| Crystal | Symmetry | Method | Nearest-neighbour bond length d(Ti–N) [Å] | Nearest-neighbour bond length d(Sc–N) [Å] |
|---|---|---|---|---|
| ScTi2N | Cmmm | r²SCAN | 2.05 | 2.29 |